Simulation summary

| compound | symmetry | system | theory | result |
|---|---|---|---|---|
| KInCl2F2 | P4/mmm | - | DFT (r2SCAN) | mean atoms-in-molecules (AIM) charge on K 0.89 e; mean atoms-in-molecules (AIM) charge on In 2.09 e; mean atoms-in-molecules (AIM) charge on Cl -0.72 e; mean atoms-in-molecules (AIM) charge on F -0.78 e |
| Pd2AuSb | Fm-3m | 121Sb Mössbauer spectrum | DFT (r2SCAN) | isomer shift (IS) at the Sb site relative to InSb -0.95 mm/s; Mössbauer quadrupole coupling of antimony 0.00 mm/s |
| SrAu5Zn | I-4m2 | - | DFT (r2SCAN) | E_f -0.45 eV atom⁻¹ |
| Rb2Ag2ThSe4 | C2/m | - | r2SCAN + SOC | spin splitting of the valence band 0.00 meV; α (VB spin splitting) 0.00 eV Å; spin-orbit-induced spin splitting in the conduction band 0.00 meV; spin-splitting strength α in the conduction band 0.00 eV Å |
| Rh4IrPd | P4/mmm | - | DFT (r2SCAN) | σ_abs/V for a small spherical nanoparticle in water at λ = 400–700 nm 6.8 μm²/μm³; σ_abs/V for a small spherical nanoparticle in water at λ = 700–1350 nm 1.4 μm²/μm³ |
| KTlGa2Br8 | R-3 | - | r2SCAN+rVV10 | average Bader volume of K 22.9 Å3; average Bader volume of Tl 34.9 Å3; average Bader volume of Ga 12.5 Å3; average Bader volume of Br 39.4 Å3 |
| La3GeBi | Cmcm | - | r2SCAN+rVV10 | ρλ product along the least favorable axis 40.3 ×10⁻¹⁶ Ω m²; charge-current spin polarization Pj 15 % |
| Rb2NbF7 | C2/c | - | DFT (r2SCAN) | conduction-band density-of-states effective mass 20 m0; electron effective density of states (Nc) at room temperature 2.2e+21 cm^-3; energy separation to the next conduction band 0.00 eV; mh* 37 m0; m*_DOS,h 27 m0; effective density of states at the valence band edge at room temperature 3.5e+21 cm^-3 |
| Y3Zn4Ga2 | C2/m | - | DFT (r2SCAN) | Drude plasma frequency 4.36 eV; RMS Fermi velocity 5.03 ×10⁵ m/s; resistivity–mean free path product (ρλ) 14.2 ×10⁻¹⁶ Ω m²; minimum plasma frequency 4.04 eV; largest principal plasma frequency 4.84 eV; resistivity scaling figure of merit ρλ for the best axis 11.1 ×10⁻¹⁶ Ω m² |
| ZnZr4N2S | P-6m2 | - | DFT (r2SCAN) | number of electrons in occupied 3d states per Zn atom 9.9; barycentre of the filled part of the Zn 3d band referenced to the Fermi energy -6.95 eV; number of electrons in occupied 4d states per Zr atom 2.8; barycentre of the filled part of the Zr 4d band referenced to the Fermi energy -3.06 eV; number of electrons in occupied 2p states per N atom 4.1; barycentre of the filled part of the N 2p band referenced to the Fermi energy -5.40 eV |
| ScRhAu4 | C2/m | - | DFT (r2SCAN) | CIELAB lightness L* 78; CIELAB a* 1; b* 2; C* (CIELAB color) 3 |
| RbIn5Br6 | C2/m | - | r2SCAN+rVV10 | hole eff. mass (8° from [101]) 0.40 m0; hole eff. mass (8° from [10−1]) 0.51 m0; hole eff. mass (b direction) 0.75 m0 |